First-principles data

Compound; Space group; Method; Result
thiospinel Ni2CoS4; Fd-3m; r2SCAN; "mean atoms-in-molecules (AIM) charge on Ni 0.77 e; mean atoms-in-molecules (AIM) charge on Co 0.81 e; mean atoms-in-molecules (AIM) charge on S -0.59 e"
InV9S12; R-3; r2SCAN; "mean atoms-in-molecules (AIM) charge on In 0.81 e; mean atoms-in-molecules (AIM) charge on V 1.42 e; mean atoms-in-molecules (AIM) charge on S -1.13 e"
Sr(NO2)2·H2O; P21; r2SCAN; "mean atoms-in-molecules (AIM) charge on Sr 1.70 e; mean atoms-in-molecules (AIM) charge on N 0.49 e; mean atoms-in-molecules (AIM) charge on H 0.62 e; mean atoms-in-molecules (AIM) charge on O -0.79 e"
CsCeHgTe3; Cmcm; r2SCAN+rVV10; "mean atoms-in-molecules (AIM) charge on Cs 0.78 e; mean atoms-in-molecules (AIM) charge on Ce 1.71 e; mean atoms-in-molecules (AIM) charge on Hg 0.02 e; mean atoms-in-molecules (AIM) charge on Te -0.84 e"
Ba2AuAl4Ge3; P-4m2; r2SCAN; "mean atoms-in-molecules (AIM) charge on Ba 1.22 e; mean atoms-in-molecules (AIM) charge on Au -2.02 e; mean atoms-in-molecules (AIM) charge on Al 1.27 e; mean atoms-in-molecules (AIM) charge on Ge -1.83 e"
MgCu3; Pm-3m; r2SCAN; "mean atoms-in-molecules (AIM) charge on Mg 1.58 e; mean atoms-in-molecules (AIM) charge on Cu -0.53 e"
Sr3Zn2As4; C2/m; r2SCAN+rVV10; "mean atoms-in-molecules (AIM) charge on Sr 1.42 e; mean atoms-in-molecules (AIM) charge on Zn 0.40 e; mean atoms-in-molecules (AIM) charge on As -1.27 e"
Ca3AuN; Pm-3m; r2SCAN; "mean atoms-in-molecules (AIM) charge on Ca 1.36 e; mean atoms-in-molecules (AIM) charge on Au -2.03 e; mean atoms-in-molecules (AIM) charge on N -2.05 e"
NiPt8Au2; C2/m; r2SCAN; "mean atoms-in-molecules (AIM) charge on Ni 0.64 e; mean atoms-in-molecules (AIM) charge on Pt -0.08 e; mean atoms-in-molecules (AIM) charge on Au 0.02 e"
Na2Sr2TeO6; C2/m; r2SCAN; "mean atoms-in-molecules (AIM) charge on Na 0.88 e; mean atoms-in-molecules (AIM) charge on Sr 1.61 e; mean atoms-in-molecules (AIM) charge on Te 3.32 e; mean atoms-in-molecules (AIM) charge on O -1.38 e"
CoMnAlO4; P4122; r2SCAN+U; "mean atoms-in-molecules (AIM) charge on Co 1.38 e; mean atoms-in-molecules (AIM) charge on Mn 1.82 e; mean atoms-in-molecules (AIM) charge on Al 2.58 e; mean atoms-in-molecules (AIM) charge on O -1.44 e"
Ca3LaTi4O12; Pm; r2SCAN+U; "mean atoms-in-molecules (AIM) charge on Ca 1.61 e; mean atoms-in-molecules (AIM) charge on La 2.13 e; mean atoms-in-molecules (AIM) charge on Ti 2.30 e; mean atoms-in-molecules (AIM) charge on O -1.35 e"
magnesium chromate; Cmcm; r2SCAN; "mean atoms-in-molecules (AIM) charge on Mg 1.78 e; mean atoms-in-molecules (AIM) charge on Cr 2.22 e; mean atoms-in-molecules (AIM) charge on O -1.00 e"
ScMnGa; Imma; r2SCAN; "mean atoms-in-molecules (AIM) charge on Sc 1.42 e; mean atoms-in-molecules (AIM) charge on Mn -0.37 e; mean atoms-in-molecules (AIM) charge on Ga -1.05 e"
LaSc2Zn3; P4/mmm; r2SCAN; "mean atoms-in-molecules (AIM) charge on La 1.02 e; mean atoms-in-molecules (AIM) charge on Sc 1.44 e; mean atoms-in-molecules (AIM) charge on Zn -1.30 e"
Sc6Ga5Sb; Cmmm; r2SCAN; "mean atoms-in-molecules (AIM) charge on Sc 1.29 e; mean atoms-in-molecules (AIM) charge on Ga -1.26 e; mean atoms-in-molecules (AIM) charge on Sb -1.49 e"